| Formula | Case | Method | Remark | Result |
|---|---|---|---|---|
| sphalerite ZnSe | Ba substituting for Zn (BaZn) | DD-RSH-CAM | a charge may not be stable | zero-phonon transition energy for electron capture by the q = +1 defect 2.57 eV; lattice reorganization energy λ (e⁻ capture, initial q = +1) 0.64 eV; average phonon energy for electron capture in charge state +1 18 meV; classical barrier for nonradiative electron capture in the +1 charge state 1.45 eV; PL peak position for radiative electron capture by the +1 charge state 1.93 eV; luminescence band width at room temperature for capture of an electron by the defect with charge +1 0.44 eV |
| non-crystalline In–Ga–Zn oxide with [In]:[Ga]:[Zn] = 2:3:1 | O atom (bonded to 2 In and 1 Ga; 3.30 Å from the defect) at an O vacancy holding one H (charge -1; as H on metal; the missing O was bonded to 3 In and 1 Ga; nearest metals Ga at 2.0 Å, In at 2.3 Å, In at 2.3 Å, In at 2.4 Å and Ga at 2.8 Å) | r2SCAN meta-GGA | such values missed their lab check; a learned potential made the glass; it may ionize in a larger cell; metals trap two of the electrons, and in HSE06 such forms are almost never as stable as charge +1; includes a lasting rearrangement of the glass | nuclear quadrupole coupling constant C_Q of ¹⁷O 5.28 MHz; asymmetry parameter of the nuclear quadrupole interaction 0.23 |
| F-covered monoclinic HfO2(-111), 18.3 F atoms/nm² | ligand transfer F* + CCl4 → Cl* + CFCl3, which hands Cl to a top Hf atom (originally bonded to 5 F and 3 O), periodic surface cell, 1.31 nm² in area | ωB97M-V//r2SCAN+rVV10 | r2SCAN+rVV10 missed its lab check on barriers; a lower path may exist; the starting site has a lower form; the surface is metastable, as it has a lower form | activation barrier relative to the adsorbed state 1.11 eV; energy of the transition state relative to the isolated reactants 0.62 eV; backward barrier from the adsorbed product state 0.27 eV |
| Ge(100)-(2×1), with one SH and one H on each dimer, and every SH on the same side of the row | band of the bend of GeH bonded to three Ge (8 modes per cell) at the reacting site after the step S-H* + HfCl4 → S-HfCl3* + HCl, 1.3 nm² cell | rev-vdW-DF2 | not checked against measurements; the product may have lower forms | infrared band strength per cell for out-of-plane polarisation 1.4 km/mol |